First-principles data

crystal, system, theory, remark, calculated change in the gap between the host-like VBM and CBM on doping [eV]
diamond-structure Si (Fd-3m) in which C replaces 0.463% of the atoms (N_C = 2.3×10²⁰ cm⁻³), "neutral dopants in a periodic supercell, undoped r2SCAN lattice parameters, without SOC", TASK on r2SCAN geometries, the same calculation in HSE06 missed its lab check, 0.003
"Si-doped InP (F-43m, 3.1×10²⁰ cm⁻³, 1.56% of P sites substituted)", "non-SOC calculation, ordered array of charge-neutral dopants, undoped r2SCAN+rVV10 cell parameters", LAK on r2SCAN geometries, the same calculation in HSE06 missed its lab check, -0.076